1. Ba6HfO8 (space group Fm-3m): r²SCAN+rVV10 ΔEf -3.06 eV per atom
2. SrScGa2 (space group Amm2, no. 38): GGA-PBEsol (remark: doubtful) length of lattice vector a 4.207 Å, lattice constant b 3.769 Å, lattice constant c 12.15 Å
3. C2ClNO (space group P-1, no. 2): vdW-DF-cx volume 16.0 Å³/atom
4. Rb2NaP (space group P6_3/mmc, no. 194), biaxial ε∥ = +1.5%, (0001) plane: r2SCAN meta-GGA wavenumber of the lowest-lying optical phonon at the Brillouin zone centre (negative if imaginary) 52.15 1/cm
5. In3Al2P5 (space group I-4m2), +2% biaxial strain in the (001) plane, other dimensions held: GGA-PBEsol wavenumber of the lowest-lying optical phonon at the Brillouin zone centre (negative if imaginary) 57.30 1/cm
6. CuAgIn2Se2Te2 (space group P1), +2.25% shear strain between [010] and [100]: HSE06 hybrid DFT theoretical minimum vertical band gap 0.895 eV, energy relative to the unstrained structure 1.184 meV/atom, τ 0.576 GPa
7. InAlSe2Te (space group Cm, no. 8), under biaxial strain of +1.6% in the (001) plane, other dimensions fixed: rVV10 theoretical band gap Eg 0.00 eV
8. Ba2La4SO7 (space group R3m, no. 160), biaxial ε∥ = +1.5%, (0001) plane: HSE06 hybrid DFT relative change in the (0001) interplanar spacing -1.079 %
9. Mg2SnSe4 (space group I-42m): HSE06 hybrid DFT (remark: without LO-TO splitting) highest phonon wavenumber at q = 0 (without LO–TO splitting) 275 1/cm
10. HfMnAu4 (space group P4/mmm), at 4 GPa: HSE06 hybrid DFT (remark: without LO-TO splitting) highest phonon wavenumber at q = 0 (without LO–TO splitting) 184 1/cm
11. MgCdO2 (space group R3m, no. 160): GGA-PBEsol incompressibility 108 GPa
12. LaSeAt (space group R-3m, no. 166): r²SCAN+rVV10+SOC theoretical band gap Eg 2.12 eV